DFT results

Within r2SCAN+rVV10+SOC, the (010) facet of In2 N3 Sc1 (Immm, orthorhombic) (11.6-Å-thick slab) is found to have an ionization energy of 4.27 eV.